DFT results

formula; space group; case; theory; result
CeAsO3; P2_1/c; -; r2SCAN+rVV10; "shear modulus 42 GPa; Young's modulus 112 GPa"
ZnNi2O3(O2); C2/m; -; r2SCAN; "elongation of the equilibrium shape 1.06; flatness of the equilibrium shape 1.55; share of the equilibrium shape on its main form of face 43 %; mean surface energy of the equilibrium shape 0.657 J/m²; formation energy of a 5 nm particle -0.917 eV per atom; sphericity of the equilibrium shape 0.82"
Cu6TiVSe8; F-43m; -; r2SCAN; "shear modulus 21 GPa; Young's modulus 52 GPa"
Ge3Se4; C2/m; (110) surface; r2SCAN+rVV10; surface energy 0.31 J/m2
O3-NaRhO2; -; -; the study of doping limits (r2SCAN, against HSE06's band edges); "n-type doping limit below the conduction-band bottom 1.107 eV; p-type doping limit above the valence-band top -2.09 eV"
α-HgS; -; N interstitial (N_i); the study of a defect (r2SCAN+rVV10, against HSE06's band edges); "defect's formation energy in mid-gap, under the growth that favours it 3.82 eV; interstitial's formation energy in mid-gap, from its element 2.79 eV"
X2-Sc2SiO5; C2/c; -; r2SCAN; volume 11.7 Å³/atom
KGe3As3; Pnma; -; r2SCAN; volume 26.9 Å³/atom
ErPdGa2; Cmcm; (010)-oriented surface; r2SCAN; work function 4.44 eV
Ti3O(CO3)5; P1; -; r2SCANh; calculated band gap 3.30 eV
Ta2Si; Fddd; (012)-oriented surface; r2SCAN; surface energy 2.79 J/m2
beta-HfMo2O8; C2/c; -; r2SCAN+rVV10; electron effective mass 2.13 m_e
MgHg2CdS4; I-42m; neutral vacancy on the Cd sublattice (V_Cd); r2SCAN+rVV10; change of the net moment by a vacancy 0.00 μB
ThOSe; P4/nmm; -; r2SCAN; magnetic moment 0.00 μB/atom
CeNi2Ga; Pnma; -; r2SCAN+rVV10; magnetic moment 0.00 μB/atom
MgZn2N2; P-3m1; elements: metals; r2SCAN; energy of the cheapest swap of two unlike atoms 0.91 eV